rock-salt TbTe(100) on top of cubic Y3Al5O12(100)
functional: r2SCAN+rVV10
shortest film–substrate distance: 2.11 angstrom
interface dipole potential: 0.52 eV

L10 MnPt(101) on top of rhombohedral ZnPtF6(01-12)
functional: r2SCAN+rVV10
shortest film–substrate distance: 1.82 angstrom
interface dipole potential: -3.14 eV

marcasite-type CuSe2(010) on top of rhombohedral CaGa2As2(10-14)
functional: r2SCAN+rVV10
shortest film–substrate distance: 2.42 angstrom
interface dipole potential: 1.27 eV

trigonal NiTe2(0001) on top of orthorhombic GeF2(101)
functional: r2SCAN+rVV10
shortest film–substrate distance: 3.25 angstrom
interface dipole potential: -0.03 eV

TiSi2(111) (Fddd) on top of tetragonal SnO2(110)
functional: r2SCAN+rVV10
shortest film–substrate distance: 1.72 angstrom
interface dipole potential: -1.43 eV

cubic NiAl(110) on top of cubic Tl2PtCl6(110)
functional: r2SCAN+rVV10
shortest film–substrate distance: 2.33 angstrom
interface dipole potential: -1.10 eV

P63/mmc V2AlC(0001) on Cm B4C(010)
functional: r2SCAN+rVV10
shortest film–substrate distance: 2.03 angstrom
interface dipole potential: 0.38 eV

P6/mmm TaB2(10-12) on P42/mnm ZnF2(100)
functional: r2SCAN+rVV10
shortest film–substrate distance: 2.00 angstrom
interface dipole potential: -1.17 eV

cubic YbHg(110) on top of tetragonal AlInP2(100) [zincblende (110)]
functional: r2SCAN+rVV10
shortest film–substrate distance: 2.71 angstrom
interface dipole potential: -1.23 eV

orthorhombic Ti3B4(001) on top of β-ZrMo2O8(001)
functional: r2SCAN+rVV10
shortest film–substrate distance: 1.88 angstrom
interface dipole potential: -1.45 eV

tetragonal ZrSiSe(001) on top of orthorhombic Bi2S3(100)
functional: r2SCAN+rVV10
shortest film–substrate distance: 3.24 angstrom
interface dipole potential: 0.07 eV

rhombohedral Ni3Se2(01-12) on top of rhombohedral GaF3(10-14)
functional: r2SCAN+rVV10
shortest film–substrate distance: 1.95 angstrom
interface dipole potential: -2.22 eV

cubic Ir(100) on top of cubic InP(100)
functional: r2SCAN+rVV10
shortest film–substrate distance: 2.34 angstrom
interface dipole potential: -0.31 eV

C15 YNi2(111) on top of palmierite-type Ba3P2O8(0001)
functional: r2SCAN+rVV10
shortest film–substrate distance: 2.47 angstrom
interface dipole potential: 3.35 eV

tetragonal CrO2(101) on top of rhombohedral TlBiTe2(0001)
functional: r2SCAN+rVV10
shortest film–substrate distance: 2.50 angstrom
interface dipole potential: 1.56 eV

Pnma NiGe(101) on Pnma SnSe(100)
functional: r2SCAN+rVV10
shortest film–substrate distance: 2.45 angstrom
interface dipole potential: 0.64 eV